Computed values

cubic GaAs, vacancy–hydrogen complex (V(Ga)–Hᵢ), charge -1, spin 1/2, about Cs symmetry, nucleus: As with 4 Ga at 2.45 to 2.49 Å, 4.16 Å from the atom with the most spin, mean of 2 alike / PBEsol on HSE06 geometries (remark: probably depends on the cell's size; the isotropic part lacks core polarization; in a test radical the isotropic part was over 25% off the all-electron value) / isotropic ⁷⁵As hyperfine coupling a: 12.6 MHz / axial ⁷⁵As hyperfine coupling b (A∥ = a + 2b): 14.4 MHz